Computed values

We ran ωB97M-V/SMD//B3LYP-D4 on Sc–N bond cleavage in Sc(OH)2(H2O)-NHSc(OH)2(H2O) (a cluster model of ScN) by HCl in aqueous solution (with 3 extra waters treated explicitly, 1 mol L⁻¹ preassembled etchant, metal first coordinates the incoming group) (remark: this method missed its lab check; the metal has fewer neighbors than in many solids, so may react far more easily than its film; the metal may hold too few waters; ωB97M-V's barriers on metals are below measured ones; forms with a further bridge, which can be much lower, were left out) and found that its gas-phase electronic contribution to the activation free energy at 25 °C is 22.0 kJ/mol, its solvation contribution to the Gibbs free energy of activation (implicit solvent, 25 °C) is 24.2 kJ/mol, its vibrational zero-point term in the activation Gibbs energy at T = 25 °C is 7.5 kJ/mol, its finite-temperature enthalpy correction to the Gibbs free energy barrier (without ZPVE) at 25 °C is -11.5 kJ/mol and its activation entropy term −TΔS‡ at 25 °C is 25.2 kJ/mol.
When N_{O}-Ge_{Y} in bixbyite yttrium oxide (charge +1, spin 1/2, on the Y site with 6 O at a mean 2.28 Å, about C1 symmetry, nucleus: Ge with 3 O at 1.82 to 1.83 Å and 1 N at 1.86 Å, part of the defect, 1.86 Å from the atom with the most spin) is calculated with DD-PBE0 on HSE06 geometries, the e²qQ/h of ⁷³Ge is 37.4 MHz and the spin density integrated over the atom's Voronoi cell is -0.009 electrons.
We ran r2SCAN molecular dynamics on the recoil ejection of NH3 from the surface of aminated monoclinic HfO2(001), with 3.8 bridging NH2 and 3.8 bridging OH per nm², then modified (added HF: 5.7 per nm²) (centre-of-mass kick of 0.6074 eV on NH3 away from the surface along its normal, not covalently bonded, N lying 0.73 Å below the highest atom, 1.06 nm² cell, 0 K, single run) and found that its spin magnetic moment within the atom-centered spheres of the NH3 at 20.8 fs into the trajectory is 0.00 Bohr magnetons, its spin magnetic moment within the atom-centered spheres of the NH3 at 44.8 fs into the trajectory is 0.00 Bohr magnetons, its spin magnetic moment within the atom-centered spheres of the NH3 at 74.8 fs into the trajectory is 0.00 Bohr magnetons and its spin magnetic moment within the atom-centered spheres of the NH3 at 113.8 fs into the trajectory is 0.00 Bohr magnetons.
When an O atom (bonded to 3 Ga and 1 Zn at 1.89 to 2.41 Å) in amorphous Ga-Zn oxide (Ga:Zn = 5:1) (defect-free, quenched sample 3) is calculated with LAK on r2SCAN geometries (remark: such values missed their lab check; a learned potential made the glass), the ¹⁷O quadrupolar coupling constant C_Q is 3.09 MHz.
We ran hybrid DFT (HSE06) on S_{C}-O_{C} in 4H-silicon carbide (4H polytype, charge +1, spin 1/2, on the hexagonal site of C and the hexagonal site of C, about C1 symmetry, nucleus: Si with 1 O at 1.77 Å and 3 C at 1.84 to 1.88 Å, 3.22 Å from the atom with the most spin) (remark: probably depends on the cell's size; sensitive to the k-mesh; rough, as it's sensitive to the k-mesh; the isotropic part lacks core polarization) and found that its isotropic ²⁹Si hyperfine parameter A_iso is -54.2 MHz and its ²⁹Si anisotropic hyperfine parameter b (with A∥ = a + 2b) is -1.31 MHz.
When the band of the bend of CH bonded to two C, Ir and Pt (mixed with the bend of CH bonded to two C and Pt; C-C stretch of CH bonded to two C and Pt; the 2nd highest in wavenumber of 4 such; one mode per cell) at the reacting site after the step Pt(MeCp)Me3 → C9H15Pt* + H* (Pt(MeCp)Me3 dissociates at a C-H bond of the ring's methyl) on (2×2)-O/Ir(111), 0.25 ML in fcc hollow sites (supercell cross-section 1.0 nm²) is calculated with r2SCAN+rVV10 (remark: such values missed their lab check in r2SCAN+rVV10; the product may have lower forms), the harm. freq. is 1013 1/cm.
We ran DFT (r2SCAN) on V_{S}-Al_{Zn} in cubic zinc sulfide (charge -1, atom: Al with 3 S at 2.32 to 2.43 Å and 1 Zn at 2.49 Å, part of the defect) and found that its ground-state partial charge on aluminum from Bader analysis is 1.79 e.
When Zr on In's site in wurtzite InN in P63mc (charge +1, no free-carrier scattering, 1e20 defects/cm³) is calculated with r2SCAN + T-matrix and Boltzmann transport (remark: this method missed its lab check on dopants that give free carriers; the defect's scattering is probably a little low), the lattice thermal conductivity perpendicular to the c axis at 300 K is 81.1 W/mK and the lattice contribution to the thermal conductivity in the c direction at 300 K is 87.4 W/mK.
We ran DFT (PBEsol) on the band of the less bonded N-H stretch of hydrogen-bonded NH2 bonded to Hf and Si (one mode per cell) at the reacting site before the step N-HfCl3* + NH3 → N-HfCl2(NH2)* + HCl (earlier: HfCl4 binds at N-H and loses Cl as HCl) on β-Si3N4(0001) with 6.0 NH2 and 6.0 NH per nm² (1.5 nm² cell) and found that its mean bond distance of the stretching bonds is 1.029 Å.
We ran PBEsol on HSE06 geometries on Cd_{Ti} in antiferrodistortive strontium titanate (charge -1, spin 1/2, about C1 symmetry, nucleus: O with 2 Ti at 1.89 to 2.06 Å and 2 Sr at 2.72 to 2.74 Å, 2.69 Å from the atom with the most spin) (remark: this charge is never the stable one; some of the distortion may be the host's own; the sign means little, as η is near 1) and found that its e²qQ/h for ¹⁷O is 0.99 MHz.
We ran DFT (r2SCAN) on Hf on Al's site next to O on N's site in wurtzite AlN in P63mc (charge -2, C1 symmetry, atom: the defect's O, with 3 Al and 1 Hf as neighbours) and found that its maximum eigenvalue of the atom's 3×3 on-site Hessian block (all other atoms frozen) is 26.7 eV/Å², its self-force constant along the middle principal axis with the rest of the lattice frozen is 22.9 eV/Å² and its minimum principal value of the onsite force-constant tensor Φii (all other atoms clamped) is 8.87 eV/Å².
We ran r2SCAN-D4//ωB97X-D3(BJ) on the gas-phase ion-pair formation e⁻ + YCl3(NMe3) → YCl3⁻ + NMe3⁺ + e⁻ (remark: not checked against measurements) and found that its thermochemical threshold at 0 K is 7.58 eV.
We ran hybrid DFT (HSE06) on V_{B}-O_{N} in h-boron nitride in #194 (at the measured lattice, charge -1, spin 1/2, about C2v symmetry, nucleus: N with 3 B at 1.44 to 1.49 Å, 2.47 Å from the atom with the most spin, mean of 2 alike) and found that its ¹⁴N Fermi contact hyperfine constant is 8.29 MHz, its dipolar hyperfine coupling T of ¹⁴N (A∥ = A_iso + 2T) is 1.30 MHz, its CQ(¹⁴N) is -0.14 MHz, its EFG asymmetry (Vxx − Vyy)/Vzz is 0.79, its spin density integrated over the atom's Voronoi cell is 0.021 electrons and its net s-electron spin within the atom's projector augmented-wave sphere is 0.003 electrons.
When Ga_{i}-Mg_{Ga} in β-gallium oxide (charge 0, on the Ga site with 6 O at 1.94 to 2.08 Å, atom: Ga with 3 O at 1.79 to 1.94 Å, 1 Ga at 2.22 Å and 1 Mg at 2.56 Å, part of the defect) is calculated with r2SCAN ΔSCF (remark: such values missed their lab check, which had only other elements), the Ga 2p core-level shift with respect to the site-averaged pristine bulk value is -0.63 eV, the initial-state term of ΔEB(Ga 2p) (reference: mean over Ga sites in the perfect lattice) is 0.07 eV and the final-state contribution to the Ga 2p core-level shift relative to the average over Ga sites in the perfect crystal is -0.70 eV.
We ran finite-field PBEsol on those unreacted O-H bonds that were held in place (4 per cell) around the step O-H* + TiCl4 → O-TiCl3* + HCl on amorphous InGaZnO4 with 6.9 OH per nm² (1.2 nm² cell) (remark: not checked against measurements; one small patch, and a learned potential made the glass; the product may have lower forms; each bond is taken as a local mode) and found that its sum of the infrared intensities of their stretching vibrations after the step, for light polarized along the surface normal is 57 km/mol.
When an O atom (bonded to C and Ti, and to Si of the surface; one of 3 alike) of intact adsorbed Ti(OMe)4 on clean CoSi2(111) with the surface stacking sequence Si/Co/Si (surface coverage 0.91 nm⁻²) is calculated with r2SCAN on r2SCAN+rVV10 geometries, the Bader effective charge of oxygen in the ground state is -1.36 e, the Bader atomic charge q(O) in the core-hole final state, hole charge counted is -0.84 e and the Bader electrons gained by the adsorbate upon core-hole creation (overestimates the charge transfer) is 0.52.
We ran PBEsol on HSE06 geometries on Zn on Si's site in zinc-blende SiGe in F-43m (an ordered alloy, charge 0, spin 1, about C3v symmetry, nucleus: Si with 4 Ge at 2.40 Å, 6.04 Å from the atom with the most spin, mean of 6 alike) (remark: probably depends on the cell's size; the isotropic part lacks core polarization) and found that its isotropic ²⁹Si hyperfine parameter A_iso is -1.42 MHz and its ²⁹Si anisotropic hyperfine parameter b (with A∥ = a + 2b) is -0.94 MHz.
When the gas-phase protolysis W(CH3O)3Cl2 + CH3OH → W(CH3O)4Cl + HCl is calculated with PW6B95-D3(BJ)//ωB97X-D3(BJ) (remark: the same calculation in ωB97M-V missed its lab check on transition metals' reaction enthalpies; strong spin-orbit coupling is left out), the ΔHr(T = 298 K) is 21.8 kJ/mol.
We ran HSE06-D3(BJ)//r2SCAN+rVV10 on the reaction O-WF5* + H2Se → O-WF4(SeH)* + HF (co-reactant's ligand exchange; following O-H* + WF6 → O-WF5* + HF; the grafted W is bonded to one O of the surface) on α-cristobalite SiO2(101) slab with 4.9 single Si–OH groups per square nanometer of surface (slab area 1.63 nm² per cell) and found that its calculated E_LUMO − E_HOMO of the thin slab before the step (surface states counted) is 4.51 eV, its E_HOMO − E_vac of the slab before the reaction step is -9.41 eV, its slab LUMO energy relative to vacuum before the reaction step is -4.90 eV, its calculated thin-slab band gap including surface states at the transition state is 3.36 eV, its calculated E_LUMO − E_HOMO of the thin slab after the step (surface states counted, any volatile product removed) is 2.97 eV and its slab HOMO energy vs. vacuum after reaction (any gas-phase product removed) is -7.87 eV.
When inward N diffusion at Cu(110) (1.8 N atoms/nm², from the lowest-energy site within 2.15 Å below the surface to the lowest-energy site at a depth of 2.15–4.3 Å) is calculated with BEEF-vdW + harmonic transition-state theory on rescaled rev-vdW-DF2 geometries and vibrations (remark: the same calculation in rev-vdW-DF2 missed its lab check; a host atom moved far off its site; a whole plane shifted sideways, so it may depend on the slab's size), the log₁₀ rate constant (s⁻¹) at 200 °C is 1.9, the log₁₀ rate constant (s⁻¹) at 300 °C is 3.8 and the log₁₀ rate constant (s⁻¹) at 400 °C is 5.1.
We ran ωB97M-V//ωB97X-D3(BJ) on gaseous CoCl2(thf)⁺ (cation of: dichloro(tetrahydrofuran)cobalt) and found that its multiplicity of the most stable spin state is 5.
When a W atom (in Cl4W; bonded to 4 Cl, and to 5 Ti of the surface) of the adsorbed product of the step WCl5 → WCl4* + Cl* on clean (0001) surface of titanium (surface coverage 0.84 nm⁻²) is calculated with PBEsol ΔSCF on r2SCAN+rVV10 geometries (remark: not checked against measurements; the product may have lower forms; less sure for a transition metal in a compound), the shift in W 4f7/2 core ionisation energy (binding energy plus adsorbate-free surface work function) relative to tungsten attached to 6 F in WF6 gas is -9.41 eV.
When the gas-phase protolysis Ta((CH3)3CN)(N(CH3)2)3 + H2O2 → Ta((CH3)3CN)(N(CH3)2)2(OOH) + HN(CH3)2 is calculated with r2SCAN-D4//ωB97X-D3(BJ) (remark: the same calculation in ωB97M-V missed its lab check on activation energies; part of the path wasn't followed, so the barrier may be higher), the singlet TS enthalpy relative to isolated reactants (T = 298 K) is -48.6 kJ/mol.
We ran PBEsol on HSE06 geometries on Se_{Si}-Se_{Si} in diamond cubic silicon in #227 (charge +1, spin 1/2, about D3d symmetry, nucleus: Si with 4 Si at 2.35 to 2.37 Å, 2.35 Å from the atom with the most spin, mean of 12 alike) (remark: probably depends on the cell's size; sensitive to the k-mesh) and found that its spin density integrated over the atom's Voronoi cell is 0.009 electrons.
We ran PBEsol ΔSCF on r2SCAN+rVV10 geometries on a surface Zn atom (bonded to 3 O, and to N of the adsorbate; 0.3 Å above the adsorbate-free surface's top heavy atom) beside the adsorbed product of the step SiH3* → SiH2* + H* (earlier: SiH3(NiPr2) dissociates at its bond to NiPr2) on pristine wurtzite ZnO(10-10) (surface coverage 0.75 nm⁻²) (remark: its lab check passed, but had no case like this; the product may have lower forms) and found that its XPS chemical shift of Zn 2p3/2 from the substrate component is 0.74 eV.
When Y_{Hf}-La_{Hf} in zircon-type hafnium silicate (q = 0, S = 1, approximate C1 symmetry) is calculated with r2SCAN on HSE06 geometries (remark: the defect's images may have set the spin's place), the net unpaired spin on all hafnium atoms combined is -0.03 electrons, the net unpaired spin on all lanthanum atoms combined is 0.02 electrons, the net unpaired spin on all oxygen atoms combined is 2.04 electrons, the net unpaired spin on all silicon atoms combined is -0.03 electrons and the net unpaired spin on all yttrium atoms combined is 0.00 electrons.
When gaseous Sn(acac)2 (name: bis(acetylacetonato)tin) is calculated with G0W0@ωB97X-D3(BJ)//ωB97X-D3(BJ) (remark: not checked against measurements), the binding energy of occupied level 14, counted from the highest, with levels of like energy grouped is 14.9 eV, the binding energy of occupied level 15, counted from the highest, with levels of like energy grouped is 15.5 eV, the binding energy of occupied level 16, counted from the highest, with levels of like energy grouped is 16.1 eV, the binding energy of occupied level 17, counted from the highest, with levels of like energy grouped is 16.1 eV, the binding energy of occupied level 18, counted from the highest, with levels of like energy grouped is 16.5 eV and the binding energy of occupied level 19, counted from the highest, with levels of like energy grouped is 17.4 eV.
When CH3NC/RuAl(110) with mixed Al/Ru termination is calculated with rev-vdW-DF2 (remark: this method missed its lab check), the E_form (ref. CH4(g), NH3(g), H2(g)) is 1.88 eV.
We ran DFT (PBEsol) on the band of the N-C stretch of CH2 bonded to C and N (mixed with the N-C stretch of CH3 bonded to N; the lower in wavenumber of 2 such; one mode per cell) at the reacting site after the step Ge-H* + Hf(NEtMe)4 → Ge-Hf(NEtMe)3* + HNEtMe on Ge(100)-(2×1), with one H on each dimer atom (1.3 nm² cell) (remark: not checked against measurements; the product may have lower forms) and found that its per-cell infrared absorption intensity for light polarized normal to the surface is 5.3 km/mol.
When polar o-Hf0.5Zr0.5O2 with 3.12% of the cations replaced by Be and 1.56% of the O sites left vacant as compensation ((111) thin film, in-plane biaxial strain -2%, one Zr16Hf15BeO63 quasirandom supercell, homogeneous ferroelectric switching with the path passing through the tetragonal polymorph) is calculated with r2SCAN+rVV10 (remark: the tetragonal structure is distorted), the V‡ per cation site is 33.02 Å³ and the calculated energy band gap (at the transition state) is 4.36 eV.
When W on Ni sites at the coincidence-matched bcc Ta(110)/NiAl(110) interface (solute substituted into the most open Ni site, one per 0.70 nm², 2:3 surface cells matched, rotation angle 0°, Ta strains 0.1% and 0.1%) is calculated with DFT (r2SCAN) (remark: not checked against measurements; an idealized interface, with no sites tried inside the Ta), the segregation energy E_seg (zero: solute substituting in bulk NiAl, negative: bound) is -0.86 eV.
When the breaking of the Si-N bond by OH⁻(aq) in SiN_x modeled as the cluster SiF3-NHSi(NH2)3 (explicit solvation by 3 further H2O, 1 mol dm⁻³ etchant, associative mechanism as an alternative to the lowest route found) is calculated with ωB97M-V/SMD//B3LYP-D4 (remark: this method missed its lab check; ωB97M-V's Si-N barriers are far below those from measured etch rates), the free energy of activation ΔG_act (25 °C, max. rise from reactants or any prior minimum) is 66.7 kJ/mol.